First-principles data

compound, symmetry, functional, remark, bulk modulus B [GPa]
ZrTi3V6Ir2, R3m, r²SCAN, -, 195
La2Cr4Si3GeC2, I4mm, PBEsol, -, 160
RbHI2, I4/mcm, MACE-MPA-0 (machine-learned potential), -, 10
AgGa2Al3, C2/m, PET-OMAD-S (machine-learned potential), -, 75
ScZr2In3, Cmmm, PET-OMat-S (machine-learned potential), -, 81
Sc2Co3In, P63/mmc, PET-OMat-S (machine-learned potential), -, 113
Ga7N3Sb2As2, P1, PET-OMAD-S (machine-learned potential), -, 89
Ni2In-type Zr2Al, -, HSE06, -, 109
KCaClBr2, Cmcm, SevenNet-0 (machine-learned potential), -, 17
Cr2Pd2Ag3Au, Fmmm, SevenNet-l3i5 (machine-learned potential), doubtful: it relaxed to a cell whose proportions differ from the given one's by over 8%, 114
K4Ba4Hg4BiSb3, P-43m, PBEsol, -, 26
BaPd3Ga4, P4/mmm, HSE03, -, 69
Hf5Mn4Ru, P4/mmm, PBEsol, -, 176
Hf2SnS5Se, Cm, PET-OMat-S+D3(BJ) (machine-learned potential), -, 37
SrCo2GeP, I4mm, PET-OMat-S (machine-learned potential), -, 72
Y6PdPtAg4, I4/mmm, MACE-MPA-0 (machine-learned potential), -, 70
Lu3ScC2F4, Cm, PBEsol, -, 99
HgZn3Se2Te2, R3m, PBEsol, -, 52
Mo3W3Si2, R32, PBEsol, -, 282
HfFe4Ni, F-43m, PBEsol, -, 191
NaRhS2, P-3m1, PET-OMat-S (machine-learned potential), -, 68
Nb5VIrAu, Pmm2, r²SCAN, -, 215
Ga2Al2NP3, R3m, SevenNet-0+D3(BJ) (machine-learned potential), -, 93
Y4AgIn, P4/mmm, PBEsol, -, 56